{"compound": "FeRuAg2O8", "space_group": "I-4", "method": "AM05", "remark": "doubtful: it includes the strain energy of another functional's geometry", "ΔH_mix relative to RuAgO4 (I41/a) and FeAgO4 (I41/a) [meV atom⁻¹]": -3.430}